First-principles data

crystal & case & theory & nFET on-current I$_{on}$ [μA/μm] \\
\hline
trirutile zinc antimonate & carriers: electrons, level: amset-hse06, length: 40, thickness: 5, oxide: 1.5, gates: 1, supply: 1, off: -10 & DEVSIM, from AMSET on HSE06's bands & 806 \\